Computed values

gaseous TiCl(OEt)⁺, doublet, cation of: chloro(ethoxo)titanium | ωB97X-D3(BJ) | Ti-Cl distance 2.166 Å | Ti-O distance 1.704 Å | Cl-Ti-O angle 128 degrees
gaseous TiCl2Br2⁺, doublet, cation of: dibromodichlorotitanium | ωB97X-D3(BJ) | Ti-Cl distance (center to ligand) 2.104 Å | Ti-Br distance (center to ligand) 2.373 Å | Br-Ti-Br angle 76 degrees | Br-Ti-Cl angle 115 degrees | Cl-Ti-Cl angle 115 degrees